Task: estimate the r2SCAN and HSE06 result for tetragonal La₂Fe₂O₃S₂ (I4/mmm, no. 139).
Answer: wavenumber ν̃ of the most intense IR line 309 1/cm, IR intensity of the most intense mode 2373 km/mol, total infrared absorption intensity 7609 km/mol and highest polar LO phonon frequency 561 1/cm

Task: estimate the DFT (r2SCAN) result for orthorhombic Na₂Mg₂RuH₈ (Pbam, no. 55).
Answer: wavenumber ν̃ of the most intense IR line 1408 1/cm, IR intensity of the most intense mode 2198 km/mol, total infrared absorption intensity 11956 km/mol and highest polar LO phonon frequency 1754 1/cm

Q: What does DFT (r2SCAN) give for orthorhombic Al₅As₂PSe₃ (Pmm2, no. 25)?
A: The wavenumber ν̃ of the most intense IR line is 354 1/cm, the IR intensity of the most intense mode is 655 km/mol, the total infrared absorption intensity is 4214 km/mol and the highest polar LO phonon frequency is 457 1/cm.

Q: What does r2SCAN+rVV10 and r2SCAN give for BeCdSn2As4 (I-4)?
A: The wavenumber ν̃ of the most intense IR line is 443 1/cm, the IR intensity of the most intense mode is 667 km/mol, the total infrared absorption intensity is 1708 km/mol and the highest polar LO phonon frequency is 488 1/cm.

Q: What does DFT (r2SCAN) give for trigonal BaSr₂O₃ (P-3m1, no. 164)?
A: The wavenumber ν̃ of the most intense IR line is 177 1/cm, the IR intensity of the most intense mode is 2577 km/mol, the total infrared absorption intensity is 4039 km/mol and the highest polar LO phonon frequency is 449 1/cm.

Task: estimate the DFT (r2SCAN) result for monoclinic LaSiF₇ (P2₁/m, no. 11).
Answer: wavenumber ν̃ of the most intense IR line 739 1/cm, IR intensity of the most intense mode 901 km/mol, total infrared absorption intensity 3700 km/mol and highest polar LO phonon frequency 862 1/cm

Task: estimate the r2SCAN and HSE06 result for CuU3O10 (P-1).
Answer: wavenumber ν̃ of the most intense IR line 558 1/cm, IR intensity of the most intense mode 2560 km/mol, total infrared absorption intensity 15390 km/mol and highest polar LO phonon frequency 934 1/cm

Task: estimate the DFT (r2SCAN) result for orthorhombic Na₂W₂O₇ (Cmc2₁, no. 36).
Answer: wavenumber ν̃ of the most intense IR line 75 1/cm, IR intensity of the most intense mode 3011 km/mol, total infrared absorption intensity 15465 km/mol and highest polar LO phonon frequency 973 1/cm

Task: estimate the r2SCAN+U and HSE06 result for monoclinic NiTi₂O₂(PO₄)₂ (P2₁/c, no. 14).
Answer: wavenumber ν̃ of the most intense IR line 658 1/cm, IR intensity of the most intense mode 3657 km/mol, total infrared absorption intensity 19385 km/mol and highest polar LO phonon frequency 1220 1/cm

Task: estimate the DFT (r2SCAN) result for tetragonal La₂O₂Se (I4/mmm, no. 139).
Answer: wavenumber ν̃ of the most intense IR line 307 1/cm, IR intensity of the most intense mode 2692 km/mol, total infrared absorption intensity 4313 km/mol and highest polar LO phonon frequency 549 1/cm

Q: What does DFT (r2SCAN) give for orthorhombic Mg₂VN₃ (Cmc2₁, no. 36)?
A: The wavenumber ν̃ of the most intense IR line is 690 1/cm, the IR intensity of the most intense mode is 1874 km/mol, the total infrared absorption intensity is 7846 km/mol and the highest polar LO phonon frequency is 928 1/cm.

Task: estimate the DFT (r2SCAN) result for monoclinic IrSb₂ (P2₁/c, no. 14).
Answer: wavenumber ν̃ of the most intense IR line 172 1/cm, IR intensity of the most intense mode 244 km/mol, total infrared absorption intensity 926 km/mol and highest polar LO phonon frequency 234 1/cm